According to TASK on r2SCAN geometries, c-BN:Se (F-43m) with Se_N on 3.12% of N sites, 2.7×10²¹ cm⁻³ (neutral dopants in a periodic supercell, undoped r2SCAN lattice parameters, without SOC) (remark: the same calculation in HSE06 missed its lab check) has an optical effective mass for the same electron doping modeled by a rigid Fermi-level shift in the undoped host of 0.420 m_0 and an unscreened plasma frequency ħω_p (rigid-band model of the undoped host, same electron density) of 2.95 eV.

According to LAK on r2SCAN geometries, AlSb:Ge (F-43m, N_Ge = 5.4×10²⁰ cm⁻³, 3.12% of Sb sites) (neutral dopants in a periodic supercell, lattice constants fixed at the undoped r2SCAN+rVV10 values, without SOC) (remark: the same calculation in HSE06 missed its lab check) has an optical effective mass m*_opt (undoped host, rigid bands, same hole concentration) of 0.421 m_0 and an unscreened plasma energy Ep for an equal density of holes in the frozen band structure of the undoped crystal of 1.32 eV.